Calculated properties

compound  space group  system  theory  remark  result
CsK3Sc4Te8  Imm2  -  PET-OMat-S (machine-learned potential)  -  volume 34.0 Å³/atom
Cu7Al  Fm-3m  Ga substituting for Al, 1 in 4  HSEsol  -  near-Fermi-level density of states (DOS, window half-width ≈ 0.4 eV) 0.211 states/eV per atom
Ta3Ni  Pm-3n  neutral vacant nickel site, 32-atom host supercell  DFT-LDA  -  near-Fermi-level density of states (DOS, window half-width ≈ 0.4 eV) 1.017 states/eV per atom
IrRhP4  Pc  -  GGA-PBEsol  -  energy at which optical absorption first reaches 10 per micrometre 1.515 eV; reflectance (589 nm) 45.72 %; n at 589 nm 4.886; extinction coefficient k at 589 nm 1.167; n at 193 nm 1.853; extinction coefficient k at 193 nm 2.452
BaSrSnS4  P2_1/m  -  MACE-MPA-0+D3(BJ) (machine-learned potential)  -  volume 27.8 Å³/atom
Fe2Co2Ni3Au5  Cm  -  GGA-PBEsol  -  volume 13.5 Å³/atom
Ga2Al4AsSb5  P3m1  neutral vacant aluminum site (site 2 of 4), 36-atom host supercell  TASK  doubtful  total magnetic moment per cell 1.006 μB
beta-Mg2SiO4  -  arsenic dopant on a silicon site, substituted fraction x = 1/4  rSCAN  doubtful: it includes the strain energy of another functional's geometry  energy of substitution 6.49 eV
FePt4Pd4  I4/mmm  (100)-oriented surface, 8.2 Å thin film  PBEsol+DMFT  -  theoretical band gap 0.00 eV
Pd2AuSn4  C2/m  -  GGA-PBEsol  -  E_f -0.36 eV per atom
InAl5Sb5As  Pm  -  r²SCAN  -  theoretical band gap 1.08 eV
Ga4AlSb5  I-4m2  selenium dopant on an antimony site (site 1 of 3), substituted fraction x = 1/15  HSE  doubtful: it includes the strain energy of another functional's geometry  energy of substitution 0.19 eV
CaScTaIr2  I-4m2  (100)-oriented surface, 6.5 Å thin film  PET-MAD-S 1.6 (machine-learned potential)  -  surface formation energy 1.74 J m⁻²
PdSe  -  thin film exposing the (11-20) face, ≈11 Å thick, Se → S substitution at the outermost Se sites  optB88-vdW  -  work function 5.66 eV
fluorite-type PtIn2  -  aluminum dopant on a platinum site, substituted fraction x = 1/8  HSE  doubtful  energy of substitution 2.11 eV
Rb2NaLaF6  I4/m  (100)-oriented surface, 9.5 Å thin film  GGA-PBEsol  -  ionisation energy 6.38 eV
FeCoNi3  Cmcm  -  GGA-PBEsol  -  incompressibility 229 GPa
Mg2Cd3Se3Te2  R3m  (11-20) surface, 4.4 Å film  HSE  -  average nearest-neighbor distance 2.593 Å; vertical distance between the film's topmost and bottommost nuclei 3.034 Å; closest atom–atom distance 2.494 Å
PtSnMoS6  P312  freestanding sheet, 3L  r2SCAN+rVV10  -  electron affinity 5.77 eV
U4CoPt3Sn2  Amm2  -  r2SCAN+SOC  doubtful  near-Fermi-level density of states (DOS, window half-width ≈ 0.4 eV) 1.311 states/eV per atom; maximum local spin moment 2.022 μB; largest magnitude of the atomic orbital moment μ_L 1.426 μB
LuCuSi  P63/mmc  Y substituting for Lu, 1 in 8  HSE  -  near-Fermi-level density of states (DOS, window half-width ≈ 0.4 eV) 0.236 states/eV per atom
Hf5NbIn2  C2/m  -  HSEsol  -  near-Fermi-level density of states (DOS, window half-width ≈ 0.4 eV) 0.604 states/eV per atom
LuScS2Br2  -  freestanding sheet  HISS  -  theoretical largest energy gap near the Fermi level 3.917 eV; theoretical HOMO-LUMO gap 3.917 eV
SiC  Cm  -  PBEsol+D3(BJ)  -  near-Fermi-level density of states (DOS, window half-width ≈ 0.4 eV) 0.077 states/eV per atom